Relaxed structures from a DFT study of these cases:
- interstitial H in Ti3SiC2 (P63/mmc)
- a neutral C vacancy in Ti3SiC2 (P63/mmc)
- H trapped at a vacancy of C in Ti3SiC2 (P63/mmc)
- a neutral Si vacancy in Ti3SiC2 (P63/mmc)
- H trapped at a vacancy of Si in Ti3SiC2 (P63/mmc)
- a neutral Ti vacancy in Ti3SiC2 (P63/mmc); the lowest of the inequivalent Ti sites, reconstructed, with one Si atom moved from its own site to a site of Ti
- H trapped at a vacancy of Ti in Ti3SiC2 (P63/mmc); the lowest of the inequivalent Ti sites
- H migration by the interstitial mechanism in Ti3SiC2 (P63/mmc)

They can include metastable forms, forms that only their symmetry keeps from distorting, and reference structures, such as a clean host or a free molecule. Many lattices were held, and may come from another functional. Learned potentials proposed many of the starting structures, and made any amorphous part.

A perfect crystal (Ti3SiC2), loosely relaxed in PBEsol with the lattice free:
{"group": "P6_3/mmc", "cell": {"a": 3.043, "c": 17.578}, "sites": [["C", "4f", "1/3", "2/3", 0.5722], ["Si", "2b", 0, 0, 0.25], ["Ti", "2a", 0, 0, 0], ["Ti", "4f", "1/3", "2/3", 0.135]]}

A perfect crystal (Ti3SiC2), loosely relaxed in RPBE with the lattice free:
{"group": "P6_3/mmc", "cell": {"a": 3.092, "c": 17.829}, "sites": [["C", "4f", "1/3", "2/3", 0.5724], ["Si", "2b", 0, 0, 0.25], ["Ti", "2a", 0, 0, 0], ["Ti", "4f", "1/3", "2/3", 0.1349]]}

A perfect crystal (Ti3SiC2), loosely relaxed in r2SCAN+rVV10 with the lattice free:
{"group": "P6_3/mmc", "cell": {"a": 3.065, "c": 17.654}, "sites": [["C", "4f", "1/3", "2/3", 0.5725], ["Si", "2b", 0, 0, 0.25], ["Ti", "2a", 0, 0, 0], ["Ti", "4f", "1/3", "2/3", 0.1355]]}

A perfect crystal (Ti3SiC2), loosely relaxed in r2SCAN with the lattice free:
{"group": "P6_3/mmc", "cell": {"a": 3.07, "c": 17.672}, "sites": [["C", "4f", "1/3", "2/3", 0.5726], ["Si", "2b", 0, 0, 0.25], ["Ti", "2a", 0, 0, 0], ["Ti", "4f", "1/3", "2/3", 0.1355]]}

A supercell (64 C, 1 H, 32 Si and 96 Ti atoms), relaxed in r2SCAN:
193
Lattice="6.1402 -10.6352 0 -12.2805 0 0 0 0 -17.6722" pbc="T T T"
Ti 6.14 -10.633 -17.665
Ti -7.673 -7.978 -17.665
Ti -4.608 -7.977 -17.665
C -1.532 -9.751 -16.397
C 1.531 -9.751 -16.398
C -4.613 -9.745 -16.377
C 4.613 -9.745 -16.376
C -6.14 -7.099 -16.376
C -3.067 -7.089 -16.399
C 0 -7.09 -16.391
C 3.067 -7.089 -16.4
C -7.675 -4.427 -16.397
C -4.605 -4.428 -16.396
C -1.534 -4.432 -16.391
C 1.535 -4.432 -16.391
C -9.207 -1.774 -16.397
C -6.141 -1.773 -16.397
C -3.074 -1.775 -16.397
C 0 -1.775 -16.4
Ti -3.061 -8.864 -15.287
Ti 0.001 -8.866 -15.284
Ti 3.062 -8.865 -15.289
Ti -7.678 -6.196 -15.288
Ti -4.6 -6.197 -15.285
Ti -1.534 -6.204 -15.279
Ti 1.537 -6.205 -15.279
Ti -9.207 -3.545 -15.283
Ti -6.139 -3.544 -15.283
Ti -3.07 -3.545 -15.282
Ti 0.001 -3.545 -15.278
Ti -10.74 -0.895 -15.288
Ti -7.673 -0.887 -15.284
Ti -4.606 -0.888 -15.284
Ti -1.539 -0.895 -15.286
Ti -6.139 -8.864 -15.231
H -6.102 -8.85 -13.255
Si -1.52 -7.983 -13.254
Si 1.529 -7.989 -13.254
Si -4.383 -7.85 -13.253
Si 4.357 -7.836 -13.254
Si -9.202 -5.304 -13.254
Si -6.137 -5.311 -13.254
Si -3.071 -5.301 -13.254
Si 0 -5.318 -13.254
Si -10.733 -2.666 -13.254
Si -7.664 -2.652 -13.254
Si -4.611 -2.655 -13.254
Si -1.548 -2.663 -13.254
Si 0 -0.271 -13.256
Si -9.206 -0.001 -13.254
Si -6.14 -0.014 -13.254
Si -3.079 -0.007 -13.254
Ti -6.139 -8.865 -11.279
Ti -3.06 -8.863 -11.221
Ti 0.001 -8.866 -11.225
Ti 3.061 -8.864 -11.219
Ti -7.678 -6.196 -11.22
Ti -4.6 -6.197 -11.223
Ti -1.534 -6.204 -11.23
Ti 1.537 -6.205 -11.229
Ti -9.207 -3.544 -11.225
Ti -6.139 -3.544 -11.224
Ti -3.07 -3.544 -11.226
Ti 0.001 -3.545 -11.229
Ti -10.74 -0.895 -11.221
Ti -7.673 -0.887 -11.224
Ti -4.606 -0.888 -11.224
Ti -1.538 -0.894 -11.222
C -1.532 -9.751 -10.111
C 1.531 -9.751 -10.111
C -4.612 -9.745 -10.132
C 4.612 -9.745 -10.132
C -6.14 -7.099 -10.133
C -3.068 -7.089 -10.11
C 0 -7.089 -10.117
C 3.067 -7.088 -10.108
C -7.675 -4.427 -10.111
C -4.605 -4.428 -10.111
C -1.534 -4.432 -10.117
C 1.535 -4.432 -10.117
C -9.207 -1.774 -10.111
C -6.14 -1.772 -10.112
C -3.073 -1.774 -10.111
C 0 -1.776 -10.109
Ti 6.14 -10.633 -8.843
Ti -7.673 -7.978 -8.843
Ti -4.608 -7.977 -8.843
Ti -1.535 -7.975 -8.833
Ti 1.534 -7.975 -8.832
Ti -6.14 -5.319 -8.835
Ti -3.069 -5.317 -8.833
Ti 0 -5.318 -8.835
Ti 3.069 -5.317 -8.832
Ti -7.675 -2.658 -8.832
Ti -4.606 -2.659 -8.832
Ti -1.535 -2.66 -8.832
Ti 1.534 -2.66 -8.833
Ti -9.211 0.001 -8.835
Ti -6.141 0 -8.831
Ti -3.069 0.001 -8.835
C -6.141 -8.862 -7.56
C -3.072 -8.862 -7.555
C 3.071 -8.863 -7.555
C -7.675 -6.205 -7.555
C -4.606 -6.205 -7.555
C -1.536 -6.204 -7.551
C 1.535 -6.204 -7.551
C -6.14 -3.546 -7.55
C 0 -3.545 -7.551
C -10.746 -0.885 -7.555
C -7.677 -0.885 -7.55
C -1.535 -0.885 -7.555
C 0 -8.862 -7.55
C -9.211 -3.545 -7.55
C -3.07 -3.545 -7.55
C -4.604 -0.886 -7.55
Ti -4.608 -9.747 -6.446
Ti -1.538 -9.748 -6.441
Ti 1.535 -9.748 -6.441
Ti 4.606 -9.747 -6.446
Ti -6.141 -7.091 -6.446
Ti -3.073 -7.091 -6.444
Ti -0.001 -7.089 -6.44
Ti 3.071 -7.09 -6.443
Ti -7.676 -4.432 -6.441
Ti -4.607 -4.432 -6.441
Ti -1.536 -4.431 -6.441
Ti 1.534 -4.431 -6.44
Ti -9.213 -1.771 -6.441
Ti -6.142 -1.772 -6.441
Ti -3.07 -1.771 -6.44
Ti -0.001 -1.769 -6.443
Si -6.141 -10.629 -4.418
Si -3.077 -10.631 -4.418
Si -0.001 -10.632 -4.418
Si 3.075 -10.632 -4.418
Si -4.61 -7.979 -4.418
Si -1.541 -7.974 -4.418
Si 1.537 -7.976 -4.418
Si 4.606 -7.977 -4.418
Si -6.141 -5.323 -4.418
Si -3.071 -5.321 -4.418
Si -0.002 -5.317 -4.418
Si 3.07 -5.32 -4.418
Si -7.678 -2.659 -4.418
Si -4.607 -2.658 -4.418
Si -1.533 -2.657 -4.418
Si 1.53 -2.655 -4.418
Ti -4.608 -9.747 -2.39
Ti -1.538 -9.748 -2.395
Ti 1.535 -9.748 -2.395
Ti 4.606 -9.747 -2.39
Ti -6.142 -7.092 -2.39
Ti -3.074 -7.091 -2.392
Ti -0.001 -7.089 -2.395
Ti 3.071 -7.091 -2.393
Ti -7.676 -4.433 -2.395
Ti -4.607 -4.432 -2.395
Ti -1.536 -4.431 -2.395
Ti 1.533 -4.431 -2.396
Ti -9.213 -1.771 -2.395
Ti -6.142 -1.772 -2.395
Ti -3.071 -1.771 -2.396
Ti -0.001 -1.77 -2.393
C -6.141 -8.863 -1.276
C -3.072 -8.863 -1.281
C -0.001 -8.863 -1.286
C 3.071 -8.863 -1.281
C -7.675 -6.205 -1.281
C -4.606 -6.205 -1.281
C -1.536 -6.204 -1.284
C 1.535 -6.204 -1.284
C -9.211 -3.545 -1.286
C -6.141 -3.546 -1.286
C -3.07 -3.545 -1.286
C 0 -3.545 -1.285
C -10.746 -0.885 -1.281
C -7.677 -0.886 -1.286
C -4.605 -0.886 -1.286
C -1.535 -0.885 -1.282
Ti -1.535 -7.975 -0.003
Ti 1.534 -7.975 -0.004
Ti -6.14 -5.319 -0.001
Ti -3.069 -5.318 -0.003
Ti 0 -5.318 0
Ti 3.069 -5.318 -0.003
Ti -7.675 -2.659 -0.004
Ti -4.606 -2.659 -0.004
Ti -1.535 -2.66 -0.004
Ti 1.534 -2.66 -0.003
Ti -9.212 0.001 -0.001
Ti -6.141 -0.001 -0.004
Ti -3.069 0.001 -0.001

A supercell (64 C, 1 H, 32 Si and 96 Ti atoms), relaxed in r2SCAN:
193
Lattice="6.1402 -10.6352 0 -12.2805 0 0 0 0 -17.6722" pbc="T T T"
Ti -7.673 -7.978 -17.669
Ti -4.605 -7.977 -17.669
Ti -1.537 -7.977 -17.67
Ti -10.745 -2.656 -17.67
Ti -12.279 0.001 -17.669
Ti -9.211 0.001 -17.669
C -4.604 -9.749 -16.379
C -1.535 -9.749 -16.392
C 1.535 -9.748 -16.392
C 4.606 -9.749 -16.391
C -6.14 -7.09 -16.391
C -3.07 -7.09 -16.393
C 0 -7.09 -16.39
C 3.071 -7.09 -16.391
C -7.676 -4.431 -16.392
C -4.605 -4.426 -16.403
C -1.534 -4.431 -16.393
C 1.535 -4.431 -16.39
C -9.21 -1.772 -16.392
C -6.135 -1.775 -16.403
C -3.074 -1.775 -16.403
C 0.001 -1.772 -16.393
Ti -6.135 -8.866 -15.264
Ti -3.072 -8.865 -15.265
Ti 0 -8.864 -15.278
Ti 3.072 -8.864 -15.279
Ti -7.673 -6.205 -15.279
Ti -4.603 -6.184 -15.3
Ti -1.536 -6.204 -15.28
Ti 1.536 -6.204 -15.28
Ti -9.209 -3.544 -15.278
Ti -6.138 -3.545 -15.284
Ti -3.07 -3.545 -15.285
Ti 0 -3.544 -15.28
Ti -10.744 -0.883 -15.265
Ti -7.657 -0.897 -15.301
Ti -4.604 -0.888 -15.284
Ti -1.551 -0.897 -15.3
Si 0.009 -10.632 -13.257
Si -7.664 -7.982 -13.253
Si -1.543 -7.977 -13.253
Si 1.539 -7.971 -13.253
Si -4.601 -7.85 -13.272
Si -6.144 -5.311 -13.257
Si -3.059 -5.31 -13.257
Si 0.001 -5.318 -13.255
Si 3.068 -5.323 -13.254
Si -7.673 -2.667 -13.257
Si -4.604 -2.659 -13.256
Si -1.536 -2.671 -13.257
Si 1.531 -2.65 -13.253
Si -9.098 -0.063 -13.275
Si -0.107 -0.066 -13.272
Si -3.077 0.001 -13.257
H -4.604 -9.749 -12.257
Ti -6.112 -8.878 -11.246
Ti -3.095 -8.878 -11.245
Ti -0.003 -8.864 -11.23
Ti 3.076 -8.865 -11.229
Ti -7.67 -6.208 -11.229
Ti -4.603 -6.199 -11.219
Ti -1.537 -6.207 -11.229
Ti 1.536 -6.204 -11.228
Ti -9.211 -3.541 -11.23
Ti -6.138 -3.545 -11.227
Ti -3.069 -3.545 -11.227
Ti 0.003 -3.541 -11.229
Ti -10.744 -0.856 -11.245
Ti -7.671 -0.888 -11.218
Ti -4.603 -0.887 -11.227
Ti -1.537 -0.889 -11.219
C -1.539 -9.747 -10.119
C 1.536 -9.748 -10.119
C 4.61 -9.748 -10.119
C -6.138 -7.093 -10.119
C -3.071 -7.094 -10.119
C -0.001 -7.091 -10.118
C 3.072 -7.091 -10.119
C -7.675 -4.431 -10.119
C -4.605 -4.428 -10.112
C -1.535 -4.431 -10.118
C 1.535 -4.429 -10.118
C -9.213 -1.769 -10.119
C -6.137 -1.774 -10.112
C -3.072 -1.774 -10.112
C 0.003 -1.769 -10.119
C -4.605 -9.748 -10.042
Ti -6.139 -10.634 -8.832
Ti -3.071 -10.634 -8.833
Ti 0.001 -10.633 -8.834
Ti 3.07 -10.634 -8.834
Ti -7.672 -7.978 -8.838
Ti -4.605 -7.978 -8.832
Ti -1.538 -7.978 -8.839
Ti 1.536 -7.977 -8.837
Ti -6.141 -5.317 -8.834
Ti -3.069 -5.317 -8.834
Ti 0 -5.317 -8.837
Ti 3.071 -5.317 -8.837
Ti -10.745 -2.655 -8.839
Ti -7.676 -2.659 -8.834
Ti -4.605 -2.658 -8.833
Ti -1.534 -2.659 -8.834
C 0 -8.861 -7.554
C 3.07 -8.861 -7.554
C -7.676 -6.204 -7.554
C -1.534 -6.204 -7.554
C 1.535 -6.203 -7.556
C -9.211 -3.545 -7.554
C -6.141 -3.545 -7.552
C -3.069 -3.545 -7.551
C 0.001 -3.545 -7.554
C -4.605 -0.885 -7.552
C -6.141 -8.862 -7.547
C -3.069 -8.862 -7.547
C -4.605 -6.204 -7.548
C -10.745 -0.887 -7.547
C -7.676 -0.886 -7.548
C -1.535 -0.886 -7.548
Ti -4.606 -9.748 -6.433
Ti -1.534 -9.747 -6.442
Ti 1.534 -9.746 -6.442
Ti 4.603 -9.747 -6.441
Ti -6.142 -7.088 -6.441
Ti -3.07 -7.088 -6.441
Ti -0.001 -7.089 -6.444
Ti 3.069 -7.089 -6.444
Ti -7.677 -4.431 -6.442
Ti -4.607 -4.43 -6.439
Ti -1.535 -4.431 -6.442
Ti 1.534 -4.43 -6.444
Ti -9.211 -1.773 -6.442
Ti -6.141 -1.772 -6.439
Ti -3.072 -1.771 -6.439
Ti -0.001 -1.773 -6.441
Si 0.001 -10.631 -4.419
Si 3.069 -10.63 -4.418
Si -4.605 -7.973 -4.416
Si -1.534 -7.975 -4.417
Si 1.534 -7.973 -4.419
Si 4.602 -7.974 -4.417
Si -6.145 -5.319 -4.418
Si -3.068 -5.318 -4.418
Si 0.002 -5.318 -4.419
Si 3.068 -5.318 -4.419
Si -7.678 -2.661 -4.419
Si -4.606 -2.658 -4.42
Si -1.534 -2.66 -4.418
Si 1.535 -2.66 -4.417
Si -9.21 0 -4.416
Si -0.003 -0.001 -4.416
Ti -4.606 -9.748 -2.392
Ti -1.537 -9.748 -2.393
Ti 1.535 -9.746 -2.396
Ti 4.606 -9.747 -2.392
Ti -6.141 -7.091 -2.392
Ti -3.07 -7.09 -2.393
Ti -0.001 -7.09 -2.393
Ti 3.07 -7.09 -2.392
Ti -7.678 -4.432 -2.395
Ti -4.606 -4.432 -2.397
Ti -1.534 -4.431 -2.396
Ti 1.535 -4.431 -2.393
Ti -9.212 -1.771 -2.393
Ti -6.142 -1.771 -2.397
Ti -3.07 -1.771 -2.397
Ti 0.001 -1.771 -2.393
C -6.14 -8.862 -1.28
C -3.07 -8.863 -1.281
C 0 -8.862 -1.283
C 3.071 -8.861 -1.283
C -7.676 -6.204 -1.283
C -4.605 -6.205 -1.285
C -1.534 -6.204 -1.284
C 1.535 -6.204 -1.282
C -9.211 -3.545 -1.283
C -6.141 -3.546 -1.288
C -3.069 -3.545 -1.289
C 0.001 -3.545 -1.284
C -10.745 -0.886 -1.281
C -7.676 -0.886 -1.285
C -4.605 -0.885 -1.288
C -1.534 -0.885 -1.285
Ti 0.002 -10.633 -0.005
Ti 3.069 -10.633 -0.005
Ti 1.535 -7.976 0
Ti -6.142 -5.317 -0.005
Ti -3.068 -5.317 -0.006
Ti 0.001 -5.318 0
Ti 3.07 -5.318 0
Ti -7.676 -2.661 -0.005
Ti -4.605 -2.659 -0.007
Ti -1.534 -2.661 -0.006

A supercell (63 C, 32 Si and 96 Ti atoms), relaxed in r2SCAN:
191
Lattice="6.1402 -10.6352 0 -12.2805 0 0 0 0 -17.6722" pbc="T T T"
Ti -6.085 -10.602 -17.623
Ti 3.014 -10.603 -17.625
Ti -1.536 -2.723 -17.623
C -4.608 -9.75 -16.389
C 1.538 -9.751 -16.39
C 4.605 -9.757 -16.399
C -1.535 -9.748 -16.393
C -6.14 -7.09 -16.392
C -3.069 -7.09 -16.393
C -0.001 -7.091 -16.393
C 3.07 -7.09 -16.392
C -7.676 -4.431 -16.399
C -4.605 -4.431 -16.392
C -1.535 -4.428 -16.389
C 1.535 -4.431 -16.392
C -9.21 -1.772 -16.392
C -6.14 -1.772 -16.392
C -3.063 -1.768 -16.399
C -0.009 -1.767 -16.399
Ti -6.144 -8.852 -15.266
Ti -3.07 -8.863 -15.283
Ti 0.002 -8.864 -15.282
Ti 3.075 -8.853 -15.267
Ti -7.675 -6.203 -15.286
Ti -4.606 -6.203 -15.283
Ti -1.535 -6.203 -15.283
Ti 1.537 -6.203 -15.283
Ti -9.209 -3.546 -15.287
Ti -6.141 -3.546 -15.286
Ti -3.081 -3.547 -15.266
Ti 0.011 -3.547 -15.265
Ti -10.738 -0.895 -15.265
Ti -7.674 -0.888 -15.283
Ti -4.611 -0.895 -15.267
Ti -1.535 -0.886 -15.288
Si -4.602 -7.968 -13.255
Si -1.536 -7.976 -13.258
Si 1.538 -7.971 -13.254
Si -9.208 -5.318 -13.254
Si -6.142 -5.316 -13.255
Si -3.076 -5.324 -13.255
Si 0.008 -5.325 -13.255
Si -7.674 -2.66 -13.254
Si -1.536 -2.648 -13.251
Si -9.2 -0.003 -13.255
Si -6.144 -0.005 -13.254
Si -3.06 -0.006 -13.252
Si -0.009 -0.004 -13.251
Si -7.676 -7.961 -13.248
Si -10.731 -2.667 -13.248
Si -4.618 -2.666 -13.248
Ti -6.14 -8.861 -11.232
Ti -3.069 -8.863 -11.23
Ti 0.001 -8.863 -11.23
Ti 3.071 -8.862 -11.232
Ti -7.675 -6.202 -11.225
Ti -4.605 -6.204 -11.227
Ti -1.534 -6.204 -11.23
Ti 1.536 -6.205 -11.227
Ti -9.208 -3.546 -11.225
Ti -6.142 -3.546 -11.225
Ti -3.071 -3.546 -11.232
Ti 0.001 -3.546 -11.233
Ti -10.743 -0.887 -11.233
Ti -7.674 -0.887 -11.227
Ti -4.606 -0.887 -11.232
Ti -1.535 -0.886 -11.227
C -4.605 -9.748 -10.121
C -1.535 -9.748 -10.118
C 1.535 -9.748 -10.12
C 4.605 -9.747 -10.12
C -6.14 -7.09 -10.117
C -3.07 -7.09 -10.119
C -0.001 -7.09 -10.118
C 3.07 -7.09 -10.117
C -7.675 -4.431 -10.113
C -4.606 -4.431 -10.117
C -1.535 -4.432 -10.121
C 1.535 -4.432 -10.117
C -9.21 -1.772 -10.117
C -6.141 -1.772 -10.117
C -3.072 -1.773 -10.12
C 0.002 -1.773 -10.121
Ti -4.605 -7.976 -8.837
Ti -1.535 -7.976 -8.835
Ti 1.535 -7.976 -8.836
Ti 4.605 -7.976 -8.836
Ti -6.14 -5.318 -8.833
Ti -3.071 -5.318 -8.837
Ti 0 -5.318 -8.837
Ti 3.07 -5.318 -8.833
Ti -7.675 -2.658 -8.833
Ti -4.605 -2.659 -8.836
Ti -1.535 -2.66 -8.84
Ti 1.535 -2.659 -8.837
Ti -12.28 0.001 -8.84
Ti -9.21 0 -8.837
Ti -6.141 0 -8.836
Ti -3.071 0.001 -8.839
C -6.141 -8.862 -7.558
C -3.071 -8.863 -7.553
C 0 -8.863 -7.552
C 3.07 -8.862 -7.557
C -4.604 -6.204 -7.554
C -1.535 -6.203 -7.553
C 1.534 -6.204 -7.552
C -3.071 -3.545 -7.558
C 0 -3.545 -7.558
C -10.746 -0.886 -7.558
C -7.675 -0.885 -7.552
C -4.606 -0.886 -7.557
C -1.535 -0.886 -7.561
C -7.675 -6.203 -7.548
C -9.21 -3.545 -7.549
C -6.141 -3.545 -7.548
Ti 4.605 -9.75 -6.448
Ti -4.609 -9.75 -6.446
Ti -1.536 -9.748 -6.441
Ti 1.537 -9.75 -6.445
Ti -6.14 -7.091 -6.442
Ti -3.071 -7.09 -6.441
Ti -0.002 -7.09 -6.441
Ti 3.069 -7.091 -6.441
Ti -7.676 -4.43 -6.436
Ti -4.604 -4.431 -6.442
Ti -1.536 -4.427 -6.447
Ti 1.532 -4.43 -6.442
Ti -9.213 -1.77 -6.442
Ti -6.14 -1.771 -6.441
Ti -3.069 -1.772 -6.448
Ti -0.003 -1.771 -6.447
Si -3.089 -10.633 -4.42
Si 0.014 -10.634 -4.42
Si -4.615 -7.991 -4.419
Si -1.538 -7.974 -4.418
Si 1.541 -7.989 -4.42
Si 4.614 -7.992 -4.426
Si -6.127 -5.326 -4.411
Si -3.063 -5.302 -4.419
Si -0.011 -5.303 -4.42
Si 3.053 -5.323 -4.413
Si -4.587 -2.658 -4.426
Si -7.68 -2.641 -4.413
Si -1.539 -2.626 -4.422
Si 1.518 -2.649 -4.428
Si -3.04 -0.017 -4.421
Si -0.03 -0.013 -4.422
Ti -4.62 -9.755 -2.391
Ti 1.548 -9.756 -2.392
Ti -1.536 -9.748 -2.396
Ti 4.606 -9.715 -2.432
Ti -6.141 -7.097 -2.39
Ti -3.072 -7.089 -2.396
Ti -0.001 -7.089 -2.396
Ti 3.07 -7.098 -2.391
Ti -7.676 -4.431 -2.398
Ti -4.599 -4.427 -2.39
Ti -1.537 -4.415 -2.391
Ti 1.527 -4.427 -2.39
Ti -9.219 -1.767 -2.39
Ti -6.133 -1.768 -2.391
Ti -3.1 -1.79 -2.432
Ti 0.028 -1.788 -2.433
C -6.147 -8.88 -1.277
C -3.071 -8.862 -1.288
C 0.001 -8.863 -1.289
C 3.076 -8.879 -1.278
C -7.676 -6.206 -1.288
C -4.606 -6.203 -1.286
C -1.535 -6.203 -1.288
C 1.535 -6.203 -1.287
C -9.214 -3.543 -1.288
C -6.139 -3.543 -1.288
C -3.058 -3.53 -1.277
C -0.012 -3.53 -1.278
C -10.764 -0.883 -1.278
C -7.675 -0.886 -1.287
C -4.588 -0.883 -1.278
Ti -4.604 -7.974 -0.001
Ti -1.535 -7.976 -0.003
Ti 1.534 -7.974 -0.002
Ti 4.605 -7.991 -0.003
Ti -6.14 -5.318 -0.006
Ti -3.072 -5.32 -0.001
Ti 0.001 -5.32 -0.001
Ti 3.069 -5.318 -0.006
Ti -7.675 -2.657 -0.006
Ti -4.592 -2.651 -0.003
Ti 1.521 -2.65 -0.004
Ti -9.208 0.001 -0.001
Ti -6.143 0 -0.001

A supercell (63 C, 1 H, 32 Si and 96 Ti atoms), relaxed in r2SCAN:
192
Lattice="6.1402 -10.6352 0 -12.2805 0 0 0 0 -17.6722" pbc="T T T"
Ti -6.076 -10.596 -17.618
Ti 3.007 -10.599 -17.618
Ti -1.536 -2.733 -17.616
C 1.538 -9.75 -16.39
C 4.605 -9.757 -16.4
C -4.607 -9.75 -16.389
C -1.534 -9.748 -16.393
C -6.14 -7.09 -16.39
C -3.07 -7.091 -16.393
C -0.001 -7.091 -16.393
C 3.07 -7.09 -16.391
C -7.676 -4.431 -16.396
C -4.606 -4.432 -16.391
C -1.535 -4.429 -16.389
C 1.535 -4.432 -16.39
C -9.21 -1.772 -16.39
C -6.141 -1.772 -16.391
C -3.063 -1.77 -16.4
C -0.008 -1.768 -16.401
Ti -6.145 -8.852 -15.265
Ti -3.071 -8.864 -15.284
Ti 0.003 -8.865 -15.284
Ti 3.076 -8.854 -15.266
Ti -7.675 -6.204 -15.284
Ti -4.606 -6.204 -15.282
Ti -1.535 -6.203 -15.285
Ti 1.537 -6.204 -15.282
Ti -9.209 -3.546 -15.285
Ti -6.14 -3.546 -15.284
Ti -3.081 -3.546 -15.265
Ti 0.012 -3.547 -15.265
Ti -10.739 -0.896 -15.265
Ti -7.674 -0.888 -15.282
Ti -4.61 -0.897 -15.265
Ti -1.535 -0.886 -15.288
Si -4.603 -7.971 -13.255
Si -1.534 -7.977 -13.257
Si 1.537 -7.974 -13.254
Si -9.208 -5.319 -13.254
Si -6.143 -5.317 -13.254
Si -3.074 -5.322 -13.255
Si 0.004 -5.324 -13.256
Si -7.673 -2.66 -13.254
Si -1.537 -2.648 -13.252
Si -9.203 0 -13.256
Si -6.141 -0.004 -13.254
Si -3.06 -0.006 -13.252
Si -0.01 -0.004 -13.251
Si -7.676 -7.965 -13.248
Si -10.734 -2.666 -13.248
Si -4.615 -2.664 -13.248
Ti -6.14 -8.862 -11.231
Ti -3.07 -8.863 -11.23
Ti 0.001 -8.864 -11.23
Ti 3.071 -8.863 -11.231
Ti -7.675 -6.202 -11.224
Ti -4.605 -6.204 -11.228
Ti -1.535 -6.204 -11.23
Ti 1.535 -6.205 -11.228
Ti -9.208 -3.546 -11.225
Ti -6.141 -3.546 -11.225
Ti -3.071 -3.546 -11.231
Ti 0.001 -3.546 -11.232
Ti -10.744 -0.887 -11.231
Ti -7.674 -0.886 -11.228
Ti -4.605 -0.887 -11.231
Ti -1.535 -0.887 -11.225
C -4.605 -9.748 -10.12
C -1.535 -9.748 -10.118
C 1.534 -9.749 -10.119
C 4.605 -9.747 -10.118
C -6.141 -7.09 -10.117
C -3.07 -7.09 -10.118
C -0.001 -7.091 -10.118
C 3.07 -7.09 -10.117
C -7.676 -4.431 -10.113
C -4.606 -4.431 -10.117
C -1.535 -4.432 -10.12
C 1.535 -4.432 -10.118
C -9.21 -1.772 -10.118
C -6.141 -1.772 -10.117
C -3.072 -1.773 -10.118
C 0.001 -1.773 -10.119
Ti -4.605 -7.976 -8.837
Ti -1.535 -7.976 -8.835
Ti 1.535 -7.976 -8.836
Ti 4.605 -7.976 -8.836
Ti -6.14 -5.318 -8.834
Ti -3.071 -5.318 -8.837
Ti 0 -5.318 -8.836
Ti 3.069 -5.318 -8.834
Ti -7.676 -2.658 -8.834
Ti -4.606 -2.659 -8.836
Ti -1.535 -2.66 -8.838
Ti 1.535 -2.659 -8.836
Ti -9.21 0 -8.837
Ti -6.141 0 -8.836
Ti -3.071 0.001 -8.837
Ti 0.001 0.001 -8.838
C -6.141 -8.862 -7.556
C -3.071 -8.863 -7.553
C 0 -8.863 -7.553
C 3.07 -8.862 -7.555
C -4.605 -6.204 -7.554
C -1.536 -6.203 -7.553
C 1.534 -6.204 -7.553
C -3.071 -3.545 -7.556
C 0 -3.545 -7.556
C -10.745 -0.886 -7.557
C -7.676 -0.885 -7.553
C -4.607 -0.887 -7.555
C -1.536 -0.886 -7.557
C -7.676 -6.203 -7.549
C -9.21 -3.545 -7.55
C -6.141 -3.545 -7.549
Ti -4.608 -9.749 -6.446
Ti -1.536 -9.747 -6.442
Ti 1.536 -9.749 -6.444
Ti 4.605 -9.749 -6.445
Ti -6.139 -7.09 -6.442
Ti -3.07 -7.09 -6.442
Ti -0.002 -7.09 -6.441
Ti 3.068 -7.09 -6.44
Ti -7.677 -4.43 -6.438
Ti -4.605 -4.432 -6.442
Ti -1.536 -4.429 -6.446
Ti 1.533 -4.431 -6.441
Ti -9.212 -1.77 -6.441
Ti -6.142 -1.771 -6.441
Ti -3.071 -1.772 -6.444
Ti -0.002 -1.772 -6.444
Si -3.087 -10.631 -4.42
Si 0.013 -10.634 -4.419
Si -4.612 -7.991 -4.419
Si -1.537 -7.976 -4.418
Si 1.539 -7.988 -4.419
Si 4.61 -7.985 -4.425
Si -6.132 -5.324 -4.409
Si -3.062 -5.306 -4.419
Si -0.011 -5.305 -4.419
Si 3.058 -5.319 -4.411
Si -4.598 -2.66 -4.426
Si 1.524 -2.653 -4.426
Si -7.681 -2.646 -4.411
Si -1.537 -2.632 -4.424
Si -3.045 -0.016 -4.423
Si -0.023 -0.009 -4.424
Ti -4.618 -9.755 -2.39
Ti 1.547 -9.757 -2.39
Ti -1.536 -9.749 -2.394
Ti 4.605 -9.709 -2.441
Ti -6.142 -7.098 -2.39
Ti -3.071 -7.09 -2.394
Ti -0.001 -7.09 -2.394
Ti 3.071 -7.097 -2.39
Ti -7.677 -4.431 -2.396
Ti -4.602 -4.428 -2.391
Ti -1.536 -4.417 -2.389
Ti 1.527 -4.426 -2.389
Ti -9.219 -1.768 -2.389
Ti -6.134 -1.77 -2.39
Ti -3.105 -1.795 -2.442
Ti 0.033 -1.791 -2.443
H -1.539 -0.888 -1.366
C -6.147 -8.878 -1.278
C -3.07 -8.863 -1.287
C 0 -8.863 -1.288
C 3.074 -8.876 -1.279
C -7.676 -6.206 -1.285
C -4.606 -6.204 -1.285
C -1.535 -6.204 -1.287
C 1.535 -6.204 -1.286
C -9.213 -3.543 -1.286
C -6.14 -3.544 -1.286
C -3.061 -3.534 -1.279
C -0.011 -3.532 -1.277
C -10.761 -0.883 -1.278
C -7.675 -0.887 -1.286
C -4.59 -0.884 -1.279
Ti -4.605 -7.974 -0.002
Ti -1.535 -7.977 -0.002
Ti 1.534 -7.974 -0.002
Ti 4.604 -7.991 -0.003
Ti -6.14 -5.318 -0.004
Ti -3.073 -5.32 -0.002
Ti 0.002 -5.32 -0.002
Ti 3.069 -5.319 -0.004
Ti -7.675 -2.658 -0.004
Ti -4.593 -2.652 -0.003
Ti 1.522 -2.651 -0.003
Ti -9.208 -0.001 -0.002
Ti -6.142 -0.001 -0.002
